First-principles data

* CoPtCu5 in Cm, no. 8, (010) facet, 5.2 Å thick film: EAM (force field) E_surf 2.12 J m⁻²
* Al3As2Sb in Imm2, no. 44, (100) facet, 6.2 Å thick film: HSE CBM depth below vacuum 4.93 eV
* TiW in Pm-3m: GGA-PBE DOS within ~0.4 eV of EF 1.430 states/eV per atom
* VS2O8 in R3, no. 146, F_O (site 8 of 8), 1 out of 24: HSE (remark: doubtful) calculated width of the largest electronic gap close to EF 1.701 eV
* W4SeS7, neutral S vacancy (site 1 of 3) in a sheet, 36-atom cell: HSE06@PBE (remark: doubtful) E_vac − E_VBM 5.98 eV
* In4GaAs5 in Cm, Hg substituting for In (site 4 of 4), 1 in 12: r²SCAN lattice parameter a 7.376 angstrom, length of lattice vector b 4.263 angstrom, c-axis length 17.55 angstrom, average distance from the dopant site to its 4 nearest neighbors 2.628 angstrom, per-atom volume change ΔV/V0 -0.172 %
* fluorite-type strontium chloride, (110) facet, 12.2 Å thick film: HSE06@PBE calculated energy gap 5.80 eV [measured: bulk SrCl2 (Fm-3m): band gap = 7.5 eV]
* TiNiCuZn in P4mm, no. 99, (110) facet, 8.6 Å thick film: PET-OMat-S (machine-learned potential) E_surf 1.41 J m⁻²